Simulation summary

Q: What does r2SCAN+rVV10 give for a gain peak (mostly the symmetric C-H stretch of CH2 bonded to C and O) in the infrared difference spectrum (after less before, reacting groups only, field normal to the surface, 20 cm-1 line width) of the step O-H* + Hf(OEt)4 → O-Hf(OEt)3* + EtOH on α-cristobalite SiO2(101) with 4.9 single silanols per nm² (1.6 nm² cell) (remark: not checked against measurements; the product may have lower forms)?
A: The infrared intensity gained (per cell, as that of one line of the same height) is 99 km/mol.

Task: estimate the r2SCAN+rVV10 result for a gain peak (mostly the umbrella of CH3 bonded to C) in the infrared difference spectrum (after less before, reacting groups only, field normal to the surface, 20 cm-1 line width) of the step N-H* + Hf(NEtMe)4 → N-Hf(NEtMe)3* + HNEtMe on Si(100)-(2×1), with one NH2 and one H on each dimer, and every NH2 on the same side of the row (1.2 nm² cell) (remark: not checked against measurements; the product may have lower forms).
Answer: infrared intensity gained (per cell, as that of one line of the same height) 11 km/mol